Calculated properties

Crystal  Symmetry  System  Theory  VBM depth below vacuum [eV]
BaVNiAs2(100) surface  I-4m2, No. 119  4.0-Å-thick slab  r2SCAN  4.28
orthorhombic CsO4I(001) surface  -  21.6-Å-thick slab  HSE06  8.60
AlBN2  Pc  (010) surface, 5.6 Å film  PBEsol  5.07
MgCdZn2Te4(11-20) surface  P3m1, No. 156  6.6-Å-thick slab  HISS  6.33